DFT results

triclinic C₁₄H₁₄O₃ [P1̄] by r2SCAN+rVV10 -> average electron effective mass 11.00 m_0
monoclinic CaFe₃O₁₃P₃ [P2₁/m] by r2SCAN+U -> average electron effective mass 3.90 m_0
monoclinic Bi₂TmTl₃Te₆ [C2/m] by r2SCAN+rVV10 -> average electron effective mass 0.26 m_0
cubic Hg₃CaCs₄F₁₂ [Im3̄m] by r²SCAN -> average electron effective mass 0.54 m_0
triclinic Ag₅F₇ [P1̄] by r²SCAN -> average electron effective mass 3.00 m_0
triclinic CuC₁₀O₂N₂H₈S₂ [P1̄] by r2SCAN+rVV10 -> average electron effective mass 11.00 m_0
trigonal GdSmO₂Se [P3m1] by r²SCAN -> average electron effective mass 0.78 m_0
tetragonal CuK₅TeS₂ [P4/mmm] by r2SCAN+rVV10 -> average electron effective mass 0.44 m_0
orthorhombic Ni₂ZnTeO₆ [Pnnm] by r2SCAN+U -> average electron effective mass 0.36 m_0
NpO2Cl2 [Pnma] by r²SCAN -> average electron effective mass 13.00 m_0
orthorhombic AuKRbAs [Ama2] by r2SCAN+rVV10 -> average electron effective mass 0.36 m_0
monoclinic CaH₂Cl₆ [C2/c] by r2SCAN+rVV10 -> average electron effective mass 12.00 m_0